Calculated properties

* Hf2ZrSeTe5 (P3m1, #156), at 6 GPa: HISS+SOC near-Fermi-level density of states (DOS, window half-width ≈ 0.2 eV) 0.178 states/eV per atom
* Laves phase RbBi2: DFT-LDA (remark: doubtful) near-Fermi-level density of states (DOS, window half-width ≈ 0.2 eV) 0.699 states/eV per atom